Formula & Symmetry & Functional & Result \\
\hline
Hf2P3I3 & #6 & GGA-PBE & DOS within ~0.2 eV of EF 0.176 states/eV per atom \\
Ti4C3 & R-3m & GGA-PBE & DOS within ~0.4 eV of EF 0.637 states/eV per atom \\